With r2SCAN, we obtain for Sc<sub>3</sub>RuGa<sub>2</sub> (P4/mmm) a worst-axis ρ<sub>0λ</sub> of 18.7 ×10⁻¹⁶ Ω m².